Simulation summary

When PbSbO2Br (space group P21/m) is calculated with DFT-HSE06, the mean distance from Br to its 10 nearest neighbours is 3.518 Å.